Within DFT (PBEsol), Zn_La^0 in La2ZnGe in No. 225 (32-atom host supercell, chemical potentials taken from the elemental phases) is found to have a formation energy E_f of 1.14 eV.
Within DFT (PBEsol), a neutral Pd-on-In antisite in Ba2Pd3In in R-3m (24-atom cell, from the pure elements) is found to have a formation energy E_f of -0.54 eV.
V_Ni^0 in nickel nitride in No. 182 (24-atom simulation cell, N-rich chemical potentials) was studied in DFT (r2SCAN), where its formation energy E_f equals 0.82 eV.
Within PET-OMat-S (machine-learned potential), a neutral Ge-on-Si antisite (site 4 of 6) in SnGeSi6 in P3m1 (32-atom cell, from the pure elements) is found to have a formation energy E_f of -0.02 eV.
Within DFT (PBEsol), a neutral Sb vacancy (4-fold site) in La2Pd4AuSb3 in P-4m2 (30-atom cell, from the pure elements) is found to have a formation energy E_f of 2.44 eV.
A neutral Al vacancy in TaCoAl2 in P4/mmm (32-atom cell, from the pure elements) was studied in hybrid DFT (HSE06) (remark: doubtful: it includes the strain energy of another functional's geometry), where its formation energy E_f equals 3.16 eV.
Within SevenNet-l3i5+D3(BJ) (machine-learned potential), a neutral O interstitial in Si7CGe6 in R3 (28-atom cell, from the pure elements) is found to have a formation energy E_f of -2.05 eV.
A neutral F vacancy (4-fold site) in Cs2KCdF6 in C2/m (30-atom cell, from the pure elements) was studied in GAM (remark: doubtful: it includes the strain energy of another functional's geometry), where its formation energy E_f equals 0.41 eV.